Q: What does DFT (PBEsol) give for Lu3NiGa2In3 in P-62m?
A: The heat of formation is -0.58 eV atom⁻¹.

Q: What does WC give for YZr3Al8 in P3m1 (remark: doubtful: it includes the strain energy of another functional's geometry)?
A: The heat of formation is -0.53 eV atom⁻¹.